Computed values

When GeWO₅ (space group I4̄, No. 82) is calculated with r2SCAN, of the electrons alone, at long wavelengths, the refractive index is 2.195 and the birefringence Δn is 0.002.

When CuTa₂O₆ (space group C2/m, No. 12) is calculated with HSE06, on the structure from r2SCAN+U, of the electrons alone, at long wavelengths, the refractive index is 2.136 and the birefringence Δn is 0.327.

When CsRb₃Ba₄Fe₂Nb₆O₂₄ (space group R3m, No. 160) is calculated with PBEsol+U, of the electrons alone, at long wavelengths, the refractive index is 2.502 and the birefringence Δn is 0.018.

We ran HSE06, on the structure from r2SCAN+U, of the electrons alone, at long wavelengths on Fe2TaO5 (space group P-1) and found that its refractive index is 2.261 and its birefringence Δn is 0.155.

When Sb₃BO₆ (space group P2₁, No. 4) is calculated with HSE06, of the electrons alone, at long wavelengths, the refractive index is 1.703 and the birefringence Δn is 0.293.

We ran r2SCAN0, of the electrons alone, at long wavelengths on HoGeF₇ (space group P2₁/c, No. 14) and found that its refractive index is 1.446 and its birefringence Δn is 0.007.

We ran r2SCAN+U, of the electrons alone, at long wavelengths on Li₅Cu₃Ti₃GeO₁₂ (space group P1̄, No. 2) and found that its refractive index is 2.235 and its birefringence Δn is 0.244.

We ran PBEsol+U, of the electrons alone, at long wavelengths on Mn₅Ti₄O₁₈ (space group P1̄, No. 2) and found that its refractive index is 2.843 and its birefringence Δn is 0.501.

When CmTiMoO6 (space group Pna21) is calculated with HSE06, on the structure from r2SCAN+U, of the electrons alone, at long wavelengths, the refractive index is 2.373 and the birefringence Δn is 0.078.

We ran HSE06, on the structure from r2SCAN+U, of the electrons alone, at long wavelengths on MnVO₃ (space group Cc, No. 9) and found that its refractive index is 2.553 and its birefringence Δn is 0.262.

When NiNb2O6 (space group P42/n) is calculated with HSE06, on the structure from r2SCAN+U, of the electrons alone, at long wavelengths, the refractive index is 2.252 and the birefringence Δn is 0.140.

We ran HSE06, on the structure from r2SCAN+U, of the electrons alone, at long wavelengths on SrMn(CO₃)₂ (space group P6₃/m, No. 176) and found that its refractive index is 1.648 and its birefringence Δn is 0.169.

When Cs₂Tl₈Al₁₀HfGe₉O₄₀ (space group P4̄, No. 81) is calculated with HSE06, of the electrons alone, at long wavelengths, the refractive index is 1.635 and the birefringence Δn is 0.035.

We ran r2SCANh, of the electrons alone, at long wavelengths on Hg₅Zn₇S₁₂ (space group I4̄, No. 82) and found that its refractive index is 2.494 and its birefringence Δn is 0.032.

When NaCaBr3Cl2 (space group Pnma) is calculated with r2SCAN, of the electrons alone, at long wavelengths, the refractive index is 1.992 and the birefringence Δn is 1.123.

We ran r2SCAN, of the electrons alone, at long wavelengths on W₁₅O₄₂(PO₄)₂ (space group R3̄, No. 148) and found that its refractive index is 2.109 and its birefringence Δn is 0.008.

We ran HSE06, of the electrons alone, at long wavelengths on Ti₂PoO₆ (space group Pbcn, No. 60) and found that its refractive index is 2.516 and its birefringence Δn is 0.118.

When CaNb2O6 (space group C2/m) is calculated with r2SCAN+U, of the electrons alone, at long wavelengths, the refractive index is 1.990 and the birefringence Δn is 0.194. Measurements on CaNb2O6 (fersmite, Pbcn) find a refractive index of 2.18 (single crystal, greatest principal value).

We ran HSEsol, of the electrons alone, at long wavelengths on CrNbO₄ (space group P1̄, No. 2) and found that its refractive index is 2.342 and its birefringence Δn is 0.143.

When CaFe₃Ti₄O₁₂ (space group R3, No. 146) is calculated with HSE06, on the structure from r2SCAN+U, of the electrons alone, at long wavelengths, the refractive index is 2.402 and the birefringence Δn is 0.013.

We ran HSE06, on the structure from r2SCAN, of the electrons alone, at long wavelengths on YTiRuO6 (space group C2/m) and found that its refractive index is 2.322 and its birefringence Δn is 0.422.

When Na₄CaFe₃(PO₄)₄ (space group P2/m, No. 10) is calculated with HSE06, on the structure from r2SCAN+U, of the electrons alone, at long wavelengths, the refractive index is 1.664 and the birefringence Δn is 0.029.

When BeGaAlTiO6 (space group Cm) is calculated with PBEsol, of the electrons alone, at long wavelengths, the refractive index is 2.155 and the birefringence Δn is 0.243.

When ZrTiTa4O8N4 (space group P-1) is calculated with r2SCANh, of the electrons alone, at long wavelengths, the refractive index is 2.592 and the birefringence Δn is 0.142.

We ran PBE0, of the electrons alone, at long wavelengths on Cs₂RbTaO₄ (space group R3̄, No. 148) and found that its refractive index is 1.587 and its birefringence Δn is 0.014.

When Rb₂ZrAs₂ (space group Ibam, No. 72) is calculated with r2SCAN, of the electrons alone, at long wavelengths, the refractive index is 2.436 and the birefringence Δn is 0.999.

We ran r2SCAN, of the electrons alone, at long wavelengths on Zr₃TaO₃NS₄ (space group P2₁, No. 4) and found that its refractive index is 2.807 and its birefringence Δn is 0.085.

When Cs₂Zn₂(SO₄)₃ (space group P2₁3, No. 198) is calculated with HSE06, of the electrons alone, at long wavelengths, the refractive index is 1.626 and the birefringence Δn is 0.000.

We ran r2SCANh, of the electrons alone, at long wavelengths on SrHgTi₂O₆ (space group P4₂mc, No. 105) and found that its refractive index is 2.403 and its birefringence Δn is 0.113.

We ran HSE06, on the structure from r2SCAN+U, of the electrons alone, at long wavelengths on Mn3TiO8 (space group Pm) and found that its refractive index is 2.571 and its birefringence Δn is 0.623.

When Ca₁₀Cr₄O₁₇(PO₄)₂ (space group P1, No. 1) is calculated with PBEsol+U, of the electrons alone, at long wavelengths, the refractive index is 1.978 and the birefringence Δn is 0.051.

We ran r2SCANh, of the electrons alone, at long wavelengths on Ga₅Al₅Sb₈As₂ (space group P2, No. 3) and found that its refractive index is 3.338 and its birefringence Δn is 0.016.